Calculated properties

Formula & Symmetry & Functional & Remark & Enthalpy of formation [eV per atom] \\
\hline
CoZnTe2 & P-3m1 & GGA-PBEsol & - & -0.08 \\
tetragonal titanium tantalum niobium carbide (TiTaNb₂C₄) & P4mm, #99 & r²SCAN+SOC & doubtful: it includes the strain energy of another functional's geometry & -0.82 \\
tetragonal Ce-Co-Sn compound CeCoSn & P4/nmm, #129 & GGA-PBEsol & - & -0.40 \\
rhombohedral Zn₃Cd₂S₄Se & R3m, #160 & DFT-LDA & doubtful: it includes the strain energy of another functional's geometry & -0.75 \\